Calculated properties

With hybrid DFT (HSE06), we obtain for Gd on La's site in amorphous La2O3 (mean over sites) (remark: this method failed its lab check; a learned potential made the glass; the carrier often lies away from the defect) a (−1/0) acceptor level above the valence band of 4.03 eV and a (−1/0) acceptor level below the conduction band of 0.73 eV.

With DFT (r2SCAN), we obtain for Ti substituting for Si (Ti<sub>Si</sub>) in silicon-nitrogen-oxygen glass (40 at.% Si, 40 at.% N and 20 at.% O) (averaged over sites) (remark: the same calculation in HSE06 failed its lab check in oxides; a learned potential made the glass) a (0/+1) donor level above the valence band of -0.10 eV, a (−1/0) acceptor level above the valence band of 2.49 eV and a (−2/−1) double acceptor level above the valence band of 3.37 eV.

With DFT (r2SCAN), we obtain for V on Ta's site in amorphous Ta2O5 (mean over sites) (remark: the same calculation in HSE06 failed its lab check; a learned potential made the glass) a (0/+1) donor level above the valence band of 0.21 eV, a (−1/0) acceptor level above the valence band of 2.20 eV, a (−2/−1) double acceptor level above the valence band of 2.82 eV and a (−3/−2) triple acceptor level above the valence band of 3.82 eV.

With hybrid DFT (HSE06), we obtain for F substituting for O (F<sub>O</sub>) in aluminum-oxygen glass (40 at.% Al and 60 at.% O) (averaged over sites) (remark: this method failed its lab check; a learned potential made the glass; often metastable) a (0/+1) donor level above the valence band of 5.41 eV and a (0/+1) donor level below the conduction band of 0.06 eV.

Calculations on Si on Hf's site in amorphous HfO2 (mean over sites) with hybrid DFT (HSE06) (remark: this method failed its lab check; a learned potential made the glass) yield a (0/+1) donor level above the valence band of 0.94 eV, a (0/+1) donor level below the conduction band of 4.67 eV, a (−2/0) transition level above the valence band of 4.71 eV and a (−2/0) transition level below the conduction band of 0.90 eV.

Calculations on an O self-interstitial (O<sub>i</sub>) in aluminum-nitrogen-oxygen glass (42.9 at.% Al, 14.3 at.% N and 42.9 at.% O) (averaged over sites) with hybrid DFT (HSE06) (remark: this method failed its lab check in oxides; a learned potential made the glass) yield a (0/+1) donor level above the valence band of 1.57 eV, a (0/+1) donor level below the conduction band of 3.00 eV, a (−1/0) acceptor level above the valence band of 2.29 eV, a (−1/0) acceptor level below the conduction band of 2.28 eV, a (−1/+1) transition level above the valence band of 1.93 eV and a (−1/+1) transition level below the conduction band of 2.64 eV.

With DFT (r2SCAN), we obtain for S substituting for Zr (S<sub>Zr</sub>) in zirconium-oxygen glass (33.3 at.% Zr and 66.7 at.% O) (averaged over sites) (remark: the same calculation in HSE06 failed its lab check; a learned potential made the glass) a (+1/+2) double donor level above the valence band of 2.98 eV, a (0/+1) donor level above the valence band of 0.53 eV, a (−1/0) acceptor level above the valence band of 3.05 eV and a (0/+2) transition level above the valence band of 1.75 eV.

Calculations on Al substituting for Si (Al<sub>Si</sub>) in silicon-oxygen glass (33.3 at.% Si and 66.7 at.% O) (averaged over sites) with hybrid DFT (HSE06) (remark: this method failed its lab check; a learned potential made the glass; HSE06 spreads holes too much in silica) yield a (−1/0) acceptor level above the valence band of 1.84 eV and a (−1/0) acceptor level below the conduction band of 5.65 eV.

With DFT (r2SCAN), we obtain for a B interstitial defect (B<sub>i</sub>) in lanthanum-aluminum-oxygen glass (20 at.% La, 20 at.% Al and 60 at.% O) (averaged over sites) (remark: the same calculation in HSE06 failed its lab check; a learned potential made the glass) a (+2/+3) triple donor level above the valence band of 3.40 eV, a (+1/+2) double donor level above the valence band of 2.73 eV and a (+1/+3) transition level above the valence band of 3.06 eV.

With DFT (r2SCAN), we obtain for Cu substituting for Si (Cu<sub>Si</sub>) in Si<sub>3</sub>N<sub>4</sub> glass (averaged over sites) (remark: the same calculation in HSE06 failed its lab check in oxides; a learned potential made the glass) a (−1/0) acceptor level above the valence band of 0.43 eV, a (−2/−1) double acceptor level above the valence band of 1.23 eV, a (−3/−2) triple acceptor level above the valence band of 2.36 eV and a (−2/0) transition level above the valence band of 0.83 eV.

With hybrid DFT (HSE06), we obtain for a Mg interstitial defect (Mg<sub>i</sub>) in lanthanum-silicon-oxygen glass (18.2 at.% La, 18.2 at.% Si and 63.6 at.% O) (averaged over sites) (remark: this method failed its lab check; a learned potential made the glass) a (+1/+2) double donor level above the valence band of 4.74 eV, a (+1/+2) double donor level below the conduction band of 1.09 eV, a (0/+1) donor level above the valence band of 4.44 eV, a (0/+1) donor level below the conduction band of 1.40 eV, a (0/+2) transition level above the valence band of 4.59 eV and a (0/+2) transition level below the conduction band of 1.25 eV.

Calculations on N substituting for O (N<sub>O</sub>) in aluminum-silicon-oxygen glass (25 at.% Al, 12.5 at.% Si and 62.5 at.% O) (averaged over sites) with DFT (r2SCAN) (remark: the same calculation in HSE06 failed its lab check; a learned potential made the glass) yield a (0/+1) donor level above the valence band of 0.28 eV, a (−1/0) acceptor level above the valence band of 1.61 eV and a (−1/+1) transition level above the valence band of 0.95 eV.

With hybrid DFT (HSE06), we obtain for Se substituting for O (Se<sub>O</sub>) in aluminum-hafnium-oxygen glass (25 at.% Al, 12.5 at.% Hf and 62.5 at.% O) (averaged over sites) (remark: this method failed its lab check; a learned potential made the glass) a (+1/+2) double donor level above the valence band of 2.43 eV, a (+1/+2) double donor level below the conduction band of 3.30 eV, a (0/+1) donor level above the valence band of 2.10 eV, a (0/+1) donor level below the conduction band of 3.63 eV, a (0/+2) transition level above the valence band of 2.26 eV and a (0/+2) transition level below the conduction band of 3.47 eV.

With DFT (r2SCAN), we obtain for interstitial Ru in amorphous InGaZnO4 (mean over sites) (remark: the same calculation in HSE06 failed its lab check; a learned potential made the glass) a (+2/+3) triple donor level above the valence band of 1.20 eV and a (+1/+2) double donor level above the valence band of 2.14 eV.

Calculations on Pb substituting for Ti (Pb<sub>Ti</sub>) in titanium-oxygen glass (33.3 at.% Ti and 66.7 at.% O) (averaged over sites) with hybrid DFT (HSE06) (remark: this method failed its lab check; a learned potential made the glass) yield a (0/+1) donor level above the valence band of 1.06 eV, a (0/+1) donor level below the conduction band of 3.18 eV, a (−1/0) acceptor level above the valence band of 2.82 eV, a (−1/0) acceptor level below the conduction band of 1.42 eV, a (−2/−1) double acceptor level above the valence band of 1.58 eV and a (−2/−1) double acceptor level below the conduction band of 2.66 eV.

Calculations on a C interstitial defect (C<sub>i</sub>) in strontium-titanium-oxygen glass (20 at.% Sr, 20 at.% Ti and 60 at.% O) (averaged over sites) with hybrid DFT (HSE06) (remark: this method failed its lab check; a learned potential made the glass; often metastable) yield a (−1/+1) transition level above the valence band of 3.62 eV and a (−1/+1) transition level below the conduction band of 1.18 eV.